First-principles data

When Pt3TeSOSe3 (space group Cm) is calculated with PBEsol (remark: doubtful: it includes the strain energy of another functional's geometry), the mixing energy relative to Pt₃TeS₂Se₃ and Pt₃TeO₂Se₃ in the Cm structure is 16.68 meV/atom.